{"compound": "quartz (SiO2)", "space_group": "P3221, no. 154", "system": "substitutional P impurity at the O site (PO), charge state -1, C1 symmetry", "method": "RPBE at r2SCAN's lattice", "average P–Si bond length over 2 bonds to the defect P [Å]": 2.100}